Computed values

Within r²SCAN, Ga₄In₈Bi₄O₂₁ (Cm) (wavelength: 633, thickness: 10) is found to have a CIELAB red–green component of -16, a b* (yellowness/blueness) of -10, a chroma of 19, a solar absorptance of a flat surface of 55 %, a daylight transmittance at a film thickness of 10 nm of 80 % and a spectral width of the hyperbolic region of 0.65 eV.